First-principles data

Crystal; System; Functional; Remark; Energy required to desorb the volatile reaction product [eV]
α-cristobalite SiO2(101) with 4.9 single silanols per nm²; "etch step (*O)2SiCl2 + HCl(g) + H2O(g) → (*O)SiCl3 + *OH + H2O(g) (HCl breaking the Si-O back bond, with H2O as the proton's relay; once the site has reacted with 1 HCl), 1.63 nm² cell"; HSE06-D3(BJ)//r2SCAN+rVV10; "not checked against measurements; a better way to the gas may need less"; 0.58